With DFT-r2SCAN, we obtain for V_N+O near the SiO2-on-Si3N4 interface (d_int = 1.1 Å (in a-SiO2, from interface #1)) (remark: one site in one model; the defect moves or rebonds away from this site; its rebonding leaves an atom further out short of a bond; not checked against measurements) a passivation reaction energy at the midgap Fermi level of amorphous Si3N4, chemical potential set by O2 molecules (negative if exothermic) of -3.80 eV and a passivation reaction energy (negative if exothermic) from H2O, releasing H2, Fermi level at mid-gap of amorphous Si3N4 of -1.32 eV.